First-principles data

crystal; symmetry; method; remark; result
Ag₂CdSSiTe₃; #8; HSE06; -; "calculated min. direct gap 1.27 eV; calculated SOC-corrected band gap 1.14 eV; calculated lowest direct energy gap with spin–orbit effects 1.16 eV"
CaSc₂Se₄; #10; HSE06; -; "calculated min. direct gap 1.53 eV; calculated SOC-corrected band gap 1.41 eV; calculated lowest direct energy gap with spin–orbit effects 1.41 eV"
Ag2CuBr2Cl; Cmc21; HSE06; -; "calculated min. direct gap 1.99 eV; calculated SOC-corrected band gap 1.79 eV"
La2(SeO3)3; Pnma; HSE06; -; "calculated min. direct gap 5.12 eV; calculated SOC-corrected band gap 5.05 eV"
Br₄F₂In₂Np; #12; HSE06; -; calculated min. direct gap 2.36 eV
O₃PdSe; #62; r²SCAN; -; calculated min. direct gap 1.61 eV
Fe2RhCl8; Cm; HSE06; -; calculated min. direct gap 1.39 eV
ErH₂I₄Tm; #187; HSE06; 4f levels left out; "calculated min. direct gap 3.99 eV; calculated SOC-corrected band gap 3.51 eV; calculated lowest direct energy gap with spin–orbit effects 3.86 eV"